First-principles data

[N12] Tl2ZnMgF6 in Fm-3m, No. 225: hole effective mass (harmonic mean over directions) = 1.816 m_0
[GGA-PBEsol] SrSiF in R-3m, No. 166: hole effective mass (harmonic mean over directions) = 1.129 m_0, G_VRH = 39.96 GPa, polycrystalline Young's modulus (Hill) = 99.36 GPa, Poisson's ratio (Hill) = 0.243, isotropic aggregate V_P = 5.566 km/s